First-principles data

| crystal | theory | remark | reaction energy with each species adsorbed separately [eV] |
|---|---|---|---|
| reaction Mo((CH3)3CN)2(N(CH3)2)2* → Mo((CH3)3CN)2(CH3NCH2)(N(CH3)2)* + H* on Mo(110) | r2SCAN+rVV10//rev-vdW-DF2 | this method puts whole depositions too far uphill | -0.96 |
| breakdown of CHNC already adsorbed on ruthenium (0001) into CH* and CN* | optB88-vdW//rev-vdW-DF2 | not checked against measurements | -0.93 |